First-principles data

When a neutral palladium vacancy in Pd1 Rh1 Y2 (P4/mmm, no. 123) (32-atom cell, chemical potentials of the pure elements) is calculated with DFT-HSE06 (remark: doubtful: it includes the strain energy of another functional's geometry), the formation enthalpy is 2.11 eV. When a neutral selenium vacancy in Ca1 S1 Se1 Y1 (R3m, no. 160) (28-atom cell, chemical potentials of the pure elements) is calculated with PET-OMat-S (machine-learned potential), the formation enthalpy is 4.42 eV. When a neutral Co-on-Al antisite (next to 4 Co and 4 Ta) in TiTaCo2Al4 (P4mm) (32-atom cell, from the pure elements) is calculated with MACE-MPA-0 (machine-learned potential), the formation enthalpy is 0.76 eV. When a neutral zinc vacancy (site 1 of 2) in ordered Ba0.5Sr1.5Zn (C2/m, no. 12) (36-atom cell, chemical potentials of the pure elements) is calculated with DFT-r2SCAN, the formation enthalpy is 0.67 eV. When neutral selenium on the zirconium site in In3 Se8 Ti1 Zr3 (R-3m, no. 166) (30-atom cell, chemical potentials of the pure elements) is calculated with DFT-HSE06 (remark: doubtful: it includes the strain energy of another functional's geometry), the formation enthalpy is 3.42 eV. We ran PET-MAD-S 1.6 (machine-learned potential) on a neutral zinc vacancy in Ga1 Y3 Zn2 (P-3m1, no. 164) (36-atom cell, chemical potentials of the pure elements) and found that its formation enthalpy is 1.13 eV. When neutral platinum on the yttrium site in Pt2 Rh1 Y1 (P4/mmm, no. 123) (32-atom cell, chemical potentials of the pure elements) is calculated with MACE-MPA-0 (machine-learned potential), the formation enthalpy is 3.73 eV. We ran HSE06+D3(BJ) on a neutral fluorine interstitial in B4 H16 Li1 Y1 (P-42m, no. 111) (44-atom cell, chemical potentials of the pure elements) (remark: doubtful: it includes the strain energy of another functional's geometry) and found that its formation enthalpy is -0.14 eV.